Computed values

| compound | case | method | nearest-neighbour S–Si spacing (minimum) [Å] | nearest-neighbour S–Mo spacing (minimum) [Å] | Δδn (normal expansion, relative to clean GB) [Å] |
|---|---|---|---|---|---|
| Mo-site S in the (112)[1-10] symmetric tilt GB of MoSi2 (C11b) | solute coverage 1.22 atoms/nm² | DFT-r2SCAN | 2.34 | 2.57 | 0.07 |